(101) face of α-cristobalite SiO2 carrying 4.9 NH2 per nm², etch step (*O)SiF3 + HF(g) + HF(g) → *OH + HF(g) + SiF4(g) (HF breaking the last Si-O back bond, with a second HF as the proton's relay; once the site has reacted with 2 HF), 1.63 nm² cell
functional: rev-vdW-DF2//r2SCAN+rVV10
remark: not checked against measurements; a better way to the gas may need less; the surface is metastable, as it has a lower form
E(both gaseous products desorbed) − E(both adsorbed): 1.00 eV